Computed values

At the HSE level, the O-Sc pair (OC–ScSi) in 4H-SiC (4H polytype, charge 0, spin 1/2, on the hexagonal site of C and the quasi-cubic site of Si, about C1 symmetry, nucleus: Si with 4 C at 1.87 to 1.89 Å, 2.93 Å from the atom with the most spin) (remark: the isotropic part lacks core polarization) shows a ²⁹Si principal hyperfine coupling constant (smallest in magnitude) of -30.6 MHz, a ²⁹Si principal hyperfine coupling constant (intermediate in magnitude) of -31.7 MHz and a ²⁹Si principal hyperfine coupling constant of largest magnitude of -40.0 MHz. According to HSE, B on Si's site next to interstitial Na in alpha-quartz SiO2 (P3221) (charge +1, spin 1/2, about C1 symmetry, nucleus: Si with 4 O at 1.59 to 1.67 Å, 1.67 Å from the atom with the most spin) (remark: not fully relaxed; the isotropic part lacks core polarization) has a ²⁹Si principal hyperfine coupling constant (smallest in magnitude) of 32.9 MHz, a ²⁹Si principal hyperfine coupling constant (intermediate in magnitude) of 35.1 MHz and a ²⁹Si principal hyperfine coupling constant of largest magnitude of 35.3 MHz. At the HSE level, S on Si's site next to Sb on Si's site in diamond cubic Si (Fd-3m) (charge 0, spin 1/2, about C3v symmetry, nucleus: Si with 4 Si at 2.35 to 2.36 Å, 3.86 Å from the atom with the most spin, mean of 3 alike) (remark: the cell is far too small for this state; the isotropic part lacks core polarization) shows a ²⁹Si principal hyperfine coupling constant (smallest in magnitude) of -18.1 MHz, a ²⁹Si principal hyperfine coupling constant (intermediate in magnitude) of -18.3 MHz and a ²⁹Si principal hyperfine coupling constant of largest magnitude of -20.4 MHz. According to HSE, an Y atom occupying a Zr lattice site (YZr) in O4 Si1 Zr1 (I41/amd) (charge +1, spin 1, about C1 symmetry, nucleus: Si with 4 O at 1.60 to 1.66 Å, 3.54 Å from the atom with the most spin) (remark: the isotropic part lacks core polarization) has a ²⁹Si principal hyperfine coupling constant (smallest in magnitude) of 10.6 MHz, a ²⁹Si principal hyperfine coupling constant (intermediate in magnitude) of 12.0 MHz and a ²⁹Si principal hyperfine coupling constant of largest magnitude of 12.4 MHz.